Simulation summary

r2SCAN+SOC gives orthorhombic VAl [Cmmm, No. 65] a density of states within about 0.4 eV of the Fermi energy of 0.647 states/eV per atom. r²SCAN gives tetragonal CaScTaIr2 [I-4m2, No. 119] a density of states within about 0.2 eV of the Fermi energy of 0.683 states/eV per atom, a Drude ħω_p (rms average over x, y and z) of 2.821 eV, an intraband plasma frequency ωp (E ∥ ab) of 2.630 eV, a c-axis Drude plasma frequency of 3.170 eV, an orientationally averaged ρλ figure of merit of 22.13 10⁻¹⁶ Ω m² and a basal-plane ρλ of 25.10 10⁻¹⁶ Ω m². GGA-PBEsol gives orthorhombic PdAg2Ga [Fmmm, No. 69] an isotropic aggregate VS of 1.677 km/s and a Debye characteristic temperature from elastic data of 225.5 K. r²SCAN gives monoclinic Mg2HfO4 [C2/m, No. 12] (biaxial ε∥ = -0.75%, (100) plane) a unit cell dimension a of 11.05 Å, a b-axis length of 3.277 Å, a length of lattice vector c of 5.095 Å, a density of 5.459 g/cm3, an average nearest-neighbor distance of 1.971 Å and a shortest Mg–neighbor distance in the first coordination shell of 1.946 Å.